According to r2SCAN, a single H2 molecule in an interstitial position in low-density (4.75 g/cm³) amorphous InGaZnO4 (remark: a learned potential made the glass; not checked against measurements) has a standard deviation over void-adjacent sites of the lowest single-step barrier for H2 dissociation into a metal-bound H and a hydroxyl in charge state 0 of 0.10 eV.